Calculated properties

## cubic inverse perovskite Ca3GeO, at 2 GPa
LAK results
onset of strong absorption (10 per μm): 1.164 eV
reflectance at 589 nm: 33.15 %
refractive index at 589 nm: 3.220
extinction coefficient at 589 nm: 1.207
refractive index at 193 nm: 1.142
extinction coefficient at 193 nm: 1.506

## LaAlSe2 [Cm], at 6 GPa
GW (G0W0@r²SCAN) results
onset of strong absorption (10 per μm): 2.062 eV
reflectance at 589 nm: 37.45 %
refractive index at 589 nm: 4.075
extinction coefficient at 589 nm: 0.548
refractive index at 193 nm: 2.556
extinction coefficient at 193 nm: 2.222

## GaAlS3 [Cmc21]
HSE12 results
onset of strong absorption (10 per μm): 4.973 eV
reflectance at 589 nm: 17.32 %
refractive index at 589 nm: 2.426
extinction coefficient at 589 nm: 0.000
refractive index at 193 nm: 3.346
extinction coefficient at 193 nm: 1.339

## Bi2Ca5O2 [P4/mmm], +1.2% biaxial strain in the (001) plane
SOGGA11 results
onset of strong absorption (10 per μm): 1.832 eV
reflectance at 589 nm: 31.58 %
refractive index at 589 nm: 3.373
extinction coefficient at 589 nm: 0.774
refractive index at 193 nm: 0.961
extinction coefficient at 193 nm: 1.528

## MgMoN2 [P6_3/mmc], +3% shear strain between [11-20] and [0001]
mTASK results
onset of strong absorption (10 per μm): 2.399 eV
reflectance at 589 nm: 34.32 %
refractive index at 589 nm: 3.827
extinction coefficient at 589 nm: 0.092
refractive index at 193 nm: 2.963
extinction coefficient at 193 nm: 1.750

## chalcopyrite CuAlS2 [I-42d], -2% biaxial strain in the (110) plane
DFT (r2SCAN) results
onset of strong absorption (10 per μm): 3.437 eV
reflectance at 589 nm: 20.77 %
refractive index at 589 nm: 2.675
extinction coefficient at 589 nm: 0.000
refractive index at 193 nm: 2.630
extinction coefficient at 193 nm: 1.016
expt.: unstrained CuAlS2 (chalcopyrite, I-42d): refractive index 2.4

## Ba3As2S8 [P-3m1], +0.75% biaxial strain in the (0001) plane
DFT (PBEsol) results
onset of strong absorption (10 per μm): 2.857 eV
reflectance at 589 nm: 23.20 %
refractive index at 589 nm: 2.842
extinction coefficient at 589 nm: 0.198
refractive index at 193 nm: 2.042
extinction coefficient at 193 nm: 2.161

## O6TeW [P-3]
GW (G0W0@PBE) results
onset of strong absorption (10 per μm): 3.608 eV
reflectance at 589 nm: 17.75 %
refractive index at 589 nm: 2.456
extinction coefficient at 589 nm: 0.000
refractive index at 193 nm: 1.569
extinction coefficient at 193 nm: 1.349

## CdPb4Se5 [I4/mmm]
TM results
onset of strong absorption (10 per μm): 1.570 eV
reflectance at 589 nm: 51.95 %
refractive index at 589 nm: 5.575
extinction coefficient at 589 nm: 1.782
refractive index at 193 nm: 1.274
extinction coefficient at 193 nm: 1.556

## AlBiO3 [C2/m]
DFT (r2SCAN) results
onset of strong absorption (10 per μm): 3.732 eV
reflectance at 589 nm: 16.54 %
refractive index at 589 nm: 2.371
extinction coefficient at 589 nm: 0.000
refractive index at 193 nm: 2.005
extinction coefficient at 193 nm: 1.331

## CaNaP [F-43m]
DFT (r2SCAN) results
onset of strong absorption (10 per μm): 2.566 eV
reflectance at 589 nm: 22.80 %
refractive index at 589 nm: 2.828
extinction coefficient at 589 nm: 0.002
refractive index at 193 nm: 1.093
extinction coefficient at 193 nm: 1.680

## CNNaO [Pm]
evGW0@r²SCAN results
onset of strong absorption (10 per μm): 9.111 eV
reflectance at 589 nm: 4.479 %
refractive index at 589 nm: 1.537
extinction coefficient at 589 nm: 0.000
refractive index at 193 nm: 1.696
extinction coefficient at 193 nm: 0.000

## Pd2Si2TiZr [R3m]
DFT (r2SCAN) results
onset of strong absorption (10 per μm): 1.658 eV
reflectance at 589 nm: 55.98 %
refractive index at 589 nm: 5.689
extinction coefficient at 589 nm: 2.635
refractive index at 193 nm: 1.785
extinction coefficient at 193 nm: 2.623

## O8Se3Te [Pm], +1% uniaxial strain along [010]
rev-vdW-DF2 results
onset of strong absorption (10 per μm): 3.677 eV
reflectance at 589 nm: 17.37 %
refractive index at 589 nm: 2.429
extinction coefficient at 589 nm: 0.000
refractive index at 193 nm: 1.716
extinction coefficient at 193 nm: 1.610

## aluminum tetraoxycarbide [Cmc2_1]
SCAN results
onset of strong absorption (10 per μm): 5.653 eV
reflectance at 589 nm: 8.373 %
refractive index at 589 nm: 1.814
extinction coefficient at 589 nm: 0.000
refractive index at 193 nm: 2.275
extinction coefficient at 193 nm: 0.395
expt.: Al4CO4 (orthorhombic): refractive index 1.985 (at 589 nm, least principal value)

## GePb4S5 [I4]
hybrid DFT (HSE06) results
onset of strong absorption (10 per μm): 1.913 eV
reflectance at 589 nm: 41.81 %
refractive index at 589 nm: 4.533
extinction coefficient at 589 nm: 0.739
refractive index at 193 nm: 1.020
extinction coefficient at 193 nm: 1.926

## LiGaS2 [I-42d]
hybrid DFT (HSE06) results
onset of strong absorption (10 per μm): 4.889 eV
reflectance at 589 nm: 13.87 %
refractive index at 589 nm: 2.187
extinction coefficient at 589 nm: 0.000
refractive index at 193 nm: 2.832
extinction coefficient at 193 nm: 1.057

## Pb3Te2Br2 [C2/m], -1.5% biaxial strain in the (001) plane
DFT (PBEsol) results
onset of strong absorption (10 per μm): 1.710 eV
reflectance at 589 nm: 49.47 %
refractive index at 589 nm: 5.045
extinction coefficient at 589 nm: 1.842
refractive index at 193 nm: 1.116
extinction coefficient at 193 nm: 1.196

## InN3W [Pmc2_1], +1% biaxial strain in the (001) plane
hybrid DFT (HSE06) results
onset of strong absorption (10 per μm): 2.533 eV
reflectance at 589 nm: 35.41 %
refractive index at 589 nm: 3.934
extinction coefficient at 589 nm: 0.141
refractive index at 193 nm: 2.111
extinction coefficient at 193 nm: 1.734

## Br4CdNa2 [Cmmm], -1.5% uniaxial strain along [001]
rSCAN results
onset of strong absorption (10 per μm): 4.707 eV
reflectance at 589 nm: 9.079 %
refractive index at 589 nm: 1.863
extinction coefficient at 589 nm: 0.000
refractive index at 193 nm: 2.336
extinction coefficient at 193 nm: 0.449

## Ba2OTe [P4/nmm], -3% biaxial strain in the (001) plane
SCAN0 results
onset of strong absorption (10 per μm): 4.420 eV
reflectance at 589 nm: 13.88 %
refractive index at 589 nm: 2.187
extinction coefficient at 589 nm: 0.000
refractive index at 193 nm: 2.634
extinction coefficient at 193 nm: 1.239

## Ag3KLiNaP2 [R3m]
hybrid DFT (HSE06) results
onset of strong absorption (10 per μm): 1.801 eV
refractive index at 589 nm: 3.597
refractive index at 193 nm: 1.138
extinction coefficient at 193 nm: 1.510

## MgPb3S3Se [R3m], +3% biaxial strain in the (0001) plane
revPBE0 results
onset of strong absorption (10 per μm): 2.925 eV
reflectance at 589 nm: 30.99 %
refractive index at 589 nm: 3.510
extinction coefficient at 589 nm: 0.064
refractive index at 193 nm: 1.136
extinction coefficient at 193 nm: 2.048

## chalcopyrite magnesium silicon arsenide [I-42d], +1.5% shear strain between [100] and [001]
GW (G0W0@r²SCAN) results
onset of strong absorption (10 per μm): 2.952 eV
reflectance at 589 nm: 28.21 %
refractive index at 589 nm: 3.265
extinction coefficient at 589 nm: 0.001
refractive index at 193 nm: 1.776
extinction coefficient at 193 nm: 2.443

## Ga5H9 [I4mm]
r²SCAN+D4 results
onset of strong absorption (10 per μm): 3.265 eV
reflectance at 589 nm: 14.68 %
refractive index at 589 nm: 2.242
extinction coefficient at 589 nm: 0.000
refractive index at 193 nm: 1.620
extinction coefficient at 193 nm: 1.245

## 4H-tin disulfide, -1% uniaxial strain along [11-20]
mTASK results
onset of strong absorption (10 per μm): 4.066 eV
reflectance at 589 nm: 17.94 %
refractive index at 589 nm: 2.469
extinction coefficient at 589 nm: 0.000
refractive index at 193 nm: 2.646
extinction coefficient at 193 nm: 0.863
expt.: unstrained SnS2 (P-3m1): refractive index 2.85 (in the basal plane)

## Mg2O6TiZr [R3]
mTASK results
onset of strong absorption (10 per μm): 4.983 eV
reflectance at 589 nm: 10.94 %
refractive index at 589 nm: 1.988
extinction coefficient at 589 nm: 0.000
refractive index at 193 nm: 2.367
extinction coefficient at 193 nm: 0.665

## Al8AsN2P3Sb2 [C2], on the lattice of Ga8N2AsP3Sb2
GW (G0W0@HSE06) results
onset of strong absorption (10 per μm): 2.829 eV
reflectance at 589 nm: 27.76 %
refractive index at 589 nm: 3.227
extinction coefficient at 589 nm: 0.001
refractive index at 193 nm: 2.009
extinction coefficient at 193 nm: 2.593

## Ca2Ga2O5 [Ima2], +1.2% uniaxial strain along [010]
hybrid DFT (HSE06) results
onset of strong absorption (10 per μm): 5.470 eV
reflectance at 589 nm: 8.877 %
refractive index at 589 nm: 1.849
extinction coefficient at 589 nm: 0.000
refractive index at 193 nm: 2.156
extinction coefficient at 193 nm: 0.256

## wolframite indium tantalate
DD-RSH-CAM results
onset of strong absorption (10 per μm): 6.636 eV
reflectance at 589 nm: 10.97 %
refractive index at 589 nm: 1.990
extinction coefficient at 589 nm: 0.000
refractive index at 193 nm: 2.641
extinction coefficient at 193 nm: 0.021

## H2LuO2S2Y [Pm], -1.2% biaxial strain in the (001) plane
DFT (PBEsol) results
onset of strong absorption (10 per μm): 3.501 eV
reflectance at 589 nm: 18.91 %
refractive index at 589 nm: 2.539
extinction coefficient at 589 nm: 0.000
refractive index at 193 nm: 2.189
extinction coefficient at 193 nm: 1.455

## Ca3Mg2Li2P4 [P-3m1]
DFT (r2SCAN) results
onset of strong absorption (10 per μm): 2.690 eV
reflectance at 589 nm: 27.00 %
refractive index at 589 nm: 3.163
extinction coefficient at 589 nm: 0.000
refractive index at 193 nm: 1.511
extinction coefficient at 193 nm: 2.260